Calculated properties

Crystal & Symmetry & Theory & E_coh (RPA) [eV/atom] & Random-phase-approximation (RPA) formation energy [eV/atom] \\
\hline
trigonal Cu2IBr & No. 156 & the RPA on formation and cohesion (on r²SCAN's orbitals) & 2.56 & -0.35 \\